Computed values

- HgAg2SiTe3Se (Cm): ensemble Monte Carlo (on r2SCAN's valleys corrected by HSE06) (remark: with imaginary phonons left out) drift velocity of electrons at 20 kV/cm 0.684 10⁷ cm/s
- InSiTe (R-3m): ensemble Monte Carlo (on r2SCAN's valleys corrected by HSE06) drift velocity of electrons at 20 kV/cm 0.677 10⁷ cm/s